Calculated properties

Ba7Sr8CaO16 [R-3m], (10-14) surface by DFT-r2SCAN => surface energy 0.50 J/m2
Lu3HgN [Pm-3m] by DFT-r2SCAN => shear modulus 86 GPa, Young's modulus 203 GPa
triclinic AgAsO₃ [P-1] by evGW0 => calculated band gap 3.04 eV
cubic AcVO₃ [Pm-3m] by DFT-r2SCAN => formation energy -3.28 eV/atom
monoclinic WO₃ [P2₁/c], Fe at an interstitial site by the study of a defect (r²SCAN, against HSE06's band edges) => defect's formation energy in mid-gap, under the growth that favours it -2.50 eV, interstitial's formation energy in mid-gap, from its element -3.27 eV
monoclinic Ce₂Mo₂C₃ [C2/m] by DFT-r2SCAN => net magnetic moment 0.00 μB/atom
monoclinic Cu₂CdSiTeS₃ [Cm] by DFT-r2SCAN => density 4.83 g/cm³, energy above competing phases 58 meV/atom, cohesive energy 3.58 eV/atom
monoclinic Cu₂CdSiTe₂Se₂(100) slab [C2] by r²SCAN+rVV10 (remark: may be polar) => surface energy 0.76 J/m2
tetragonal Cs₃Ta(O₂)₄ [I-42m] by DFT-HSE06 => volume 19.7 Å³/atom
γ-Ti₃O₅ by r²SCAN+U => density 4.26 g/cm³, energy above competing phases 14 meV/atom; vs experiment: density = 4.35 g/cm³ (γ, monoclinic, X-ray density)
orthorhombic Cu₃TaSe₂S₂ [Cmm2] by DFT-HSE06 => formation energy -0.71 eV/atom
Bi2TeO6 [Cmce] by HSE06+D3 => calculated least direct gap 3.10 eV, calculated band gap with spin-orbit coupling 3.02 eV, density 9.13 g/cm³, energy above competing phases 10 meV/atom